{"compound": "cubic MgO", "space_group": "Fm-3m, cubic", "system": "uniaxially strained by +0.8% along [001]", "method": "DFT (PBE)", "electron band mass [m_0]": 0.35}
{"compound": "cubic Li₃P", "space_group": "Fm-3m, cubic", "method": "rSCAN", "electron band mass [m_0]": 0.43}
{"compound": "tetragonal ordered Cd₀.₅Zn₀.₅S", "space_group": "P-4m2, tetragonal", "method": "DFT (PBEsol)", "electron band mass [m_0]": 0.14}
{"compound": "wurtzite AlN", "system": "(0001) in-plane biaxial strain of -0.75%", "method": "DFT-LDA", "electron band mass [m_0]": 0.32}
{"compound": "cubic BAs", "space_group": "F-43m", "method": "optB88-vdW", "electron band mass [m_0]": 0.31}
{"compound": "InGa2AlP4", "space_group": "P-4m2", "method": "DFT (PBEsol)", "remark": "doubtful", "electron band mass [m_0]": 0.34}
{"compound": "zinc blende AlP", "system": "uniaxially strained by +2% along [001]", "method": "DFT (PBE)", "electron band mass [m_0]": 0.34}
{"compound": "trigonal GaBPSb", "space_group": "P3m1, trigonal", "method": "DFT (PBEsol)", "electron band mass [m_0]": 0.37}